DFT results

compound & symmetry & case & theory & remark & result \\
\hline
Sc2S & P63/mmc & on the lattice of Sc2Se & r²SCAN+rVV10 & - & DOS within ~0.2 eV of EF 1.662 states/eV per atom \\
Rb2NaInI4 & P2/m & - & DFT (PBEsol) & - & electron effective mass m* 0.49 m₀ \\
YScGe₂O₇ & #5 & -2.4% (001) biaxial strain & r²SCAN+D3(BJ)-ATM & - & strain energy 9.605 meV per atom; avg. in-plane stress (+ = tension) -5.008 GPa \\
ZrGeC₂ & #156 & - & GLLB-SC & doubtful & electron effective mass m* 0.42 m₀ \\